First-principles data

* ScGaGeSiO7 in P1, -1% biaxial strain in the (001) plane: optB88-vdW (remark: doubtful) hole mass (harmonic mean over directions) 2.086 m_e
* zinc-blende SiGe in F-43m: DFT (LDA) hole mass (harmonic mean over directions) 0.136 m_e
* RbSb2 in C2/m: DFT (PBE) (remark: doubtful: the gap is so narrow that the bands may be inverted) hole mass (harmonic mean over directions) 0.696 m_e
* NbOCl3 in P42/mnm, at 4.5 GPa: rev-vdW-DF2 hole mass (harmonic mean over directions) 1.171 m_e
* PbMgFeH6 in F-43m: DFT (PBEsol) hole mass (harmonic mean over directions) 2.593 m_e
* ordered W0.5Mo0.5S0.5Se1.5 in P3m1: DFT (LDA) hole mass (harmonic mean over directions) 0.811 m_e
* La2YSc3O9 in P-3m1: vdW-DF-C09 hole mass (harmonic mean over directions) 1.065 m_e
* Ga3AlSb4 in Pmm2, -0.75% uniaxial strain along [010]: DFT (PBEsol) (remark: doubtful: the gap is so narrow that the bands may be inverted) hole mass (harmonic mean over directions) 0.057 m_e
* MoSSe in Cm, ε_biax = +0.5% in the (100) plane: vdW-DF2 hole mass (harmonic mean over directions) 0.841 m_e
* ordered Cd0.5Zn0.5S in P3m1, ε_biax = -0.5% in the (0001) plane: mBJ hole mass (harmonic mean over directions) 0.745 m_e
* TiSiN2O in Cc: revPBE (remark: doubtful) hole mass (harmonic mean over directions) 2.388 m_e
* PbV2O6 in Pnma, +3.6% shear strain between [001] and [010]: DFT (PBEsol) hole mass (harmonic mean over directions) 1.666 m_e, energy relative to the unstrained cell 2.220 meV/atom, shear stress 1.558 GPa
* K2Au2I3F3 in Fmm2: DFT (PBE) hole mass (harmonic mean over directions) 1.010 m_e
* ordered SnGe0.5Si1.5N4 in Pm: DFT (PBEsol) (remark: doubtful) hole mass (harmonic mean over directions) 1.665 m_e
* Ba3HfTi2O9 in P4mm, -3% uniaxial strain along [001]: r2SCAN+rVV10 (remark: doubtful) hole mass (harmonic mean over directions) 1.268 m_e
* ordered YSc0.5In0.5N2 in R3m: LAK hole mass (harmonic mean over directions) 0.464 m_e
* SrZrO3 in Pm-3m, keeping the SrTiO3 lattice: DFT (PBEsol) (remark: doubtful) hole mass (harmonic mean over directions) 0.558 m_e
* Sc3InAl2N6 in P4mm: DFT (PBEsol) (remark: doubtful) hole mass (harmonic mean over directions) 0.561 m_e
* Ga4Al2P3As3 in P3m1, ε_[11-20] = -1%, uniaxial: DFT (LDA) hole mass (harmonic mean over directions) 0.210 m_e
* ordered Sc0.5Al1.5BN3 in P3m1: DFT (PBE) hole mass (harmonic mean over directions) 0.810 m_e
* ordered Hf0.5Zr0.5GeO4 in P2, +3.38% [010]/[001] shear strain: mBJ hole mass (harmonic mean over directions) 2.019 m_e
* monoclinic K2SnCl6, ε_biax = +2.4% in the (010) plane: DFT (PBEsol) (remark: doubtful) hole mass (harmonic mean over directions) 3.074 m_e
* ordered Ga0.5Al0.5Sb in P3m1: GLLB-SC hole mass (harmonic mean over directions) 0.131 m_e
* anatase TiO2 in I41/amd: DFT (PBE) hole mass (harmonic mean over directions) 1.466 m_e [measured: hole mass 0.8 m_e (anatase, 298 K)]